Calculated properties

[ωB97M-V/SMD//B3LYP-D4] the aqueous oxidation of the Si-Ge bond of Si(OSiH3)3-GeH3 (a cluster model of SiGe under its native oxide) by H2O2, 3 further explicit waters, etchant at 1 mol/L, multistep oxidation (remark: this method missed its lab check; in ωB97M-V/SMD it lies below a neighboring minimum, so is no barrier from that side): Gibbs energy of the first transition state relative to the separated reactants (Si-O forms and 4 H transfers, 25 °C) = 99.4 kJ/mol
[r2SCAN+rVV10] short-circuited Pt(001)/PbTiO3(001)/Pt(001) capacitor with a tetragonal P4mm film, 17 cation planes thick, ending in TiO2, fcc Pt strained to fit the film, abrupt single-domain model (remark: not checked against measurements): out-of-plane zero-field polarization of the structure in the film's middle = 85.7 μC/cm², electric displacement field in the film's middle = 84.9 μC/cm², out-of-plane strain in the film's middle (relative to the bulk at the same in-plane lattice) = -0.9 %, mean out-of-plane polar cation-anion offset in the bulk = 0.41 Å
[r2SCAN+rVV10] Si(100) (2×1) surface with two H per dimer, one on each dimer atom, reaction Si-H* + Si(OEt)4 → Si-Si(OEt)3* + EtOH (ligand exchange on a hydrogen-ended surface), 1.18 nm² supercell (remark: not checked against measurements; crowded by its periodic images; the saddle covers only part of the step): activation barrier (from the adsorbed state) = 2.03 eV, transition-state energy (relative to the separated reactants) = 1.48 eV, reverse barrier (from the adsorbed products) = 1.09 eV, overall barrier (largest rise from any state to a later one, desorption included) = 2.03 eV
[HSE06 (relaxed in HSE06)] F-for-O substitution in amorphous In-Zn oxide with 1 In to every 5 Zn, O site with nearest neighbors before doping at 1.90, 1.91, 1.92 Å (Zn) and 2.30 Å (In), E_C − E_F = 0, energies referred to ½F2 and ½O2 (remark: a learned potential made the glass; not checked against measurements; one site in one model; may include the glass's own relaxation; the ion has left its site, so it's more like an interstitial near a neutral vacancy): formation energy (charge -1) = 0.29 eV